First-principles data

La2ScAg3 (P4/mmm), on the lattice of Ca2ScAg3 by WC => density of states within about 0.2 eV of the Fermi level 1.029 states/eV per atom